Computed values

formula & symmetry & case & method & result \\
\hline
C$_2$HgN$_2$S$_2$ & C2/m & under an applied pressure of 0.5 GPa & rVV10 & lowest optical phonon at the zone centre (negative if imaginary) 34.84 cm⁻¹ \\
LiYPdSn & F$\bar{4}$3m & - & DFT-HSE06 & calculated smallest direct gap 1.069 eV \\